{"formula": "B adatom on Mo(110)", "xc": "RPBE", "remark": "not checked against measurements", "adatom adsorption energy, E_ads = E(slab+atom) − E(slab) − E(atom) [eV]": -5.814}
{"formula": "single aluminum adatom on a bare NiAl(110) surface", "xc": "r²SCAN+rVV10", "remark": "this method missed its lab check on metal adatoms", "adatom adsorption energy, E_ads = E(slab+atom) − E(slab) − E(atom) [eV]": -3.464}
{"formula": "lone Co adatom on the Ni-alloyed Ru(0001) surface, with Ni in 25% of top-layer sites", "xc": "r²SCAN+rVV10", "remark": "this method missed its lab check on metal adatoms; the added element's arrangement is assumed", "adatom adsorption energy, E_ads = E(slab+atom) − E(slab) − E(atom) [eV]": -3.966}
{"formula": "lone Ru adatom on the Mg-alloyed W(110) surface, with Mg in 25% of top-layer sites", "xc": "GGA-PBEsol", "remark": "the same calculation in r2SCAN+rVV10 missed its lab check on metal adatoms; the added element's arrangement is assumed", "adatom adsorption energy, E_ads = E(slab+atom) − E(slab) − E(atom) [eV]": -7.743}
{"formula": "single Cu adatom on a pseudomorphic Co overlayer two atomic layers thick on Cu(111)", "xc": "GGA-PBEsol", "remark": "the same calculation in r2SCAN+rVV10 missed its lab check on metal adatoms; the added element's arrangement is assumed", "adatom adsorption energy, E_ads = E(slab+atom) − E(slab) − E(atom) [eV]": -3.367}
{"formula": "Ge adatom on Ir(111)", "xc": "GGA-PBEsol", "remark": "not checked against measurements", "adatom adsorption energy, E_ads = E(slab+atom) − E(slab) − E(atom) [eV]": -5.442}
{"formula": "a single Al adatom on Pd(111)", "xc": "GGA-PBEsol", "remark": "the same calculation in r2SCAN+rVV10 missed its lab check on metal adatoms", "adatom adsorption energy, E_ads = E(slab+atom) − E(slab) − E(atom) [eV]": -5.108}
{"formula": "single oxygen adatom on a bare GaN(10-10) surface", "xc": "r²SCAN+rVV10", "remark": "not checked against measurements", "adatom adsorption energy, E_ads = E(slab+atom) − E(slab) − E(atom) [eV]": -3.268}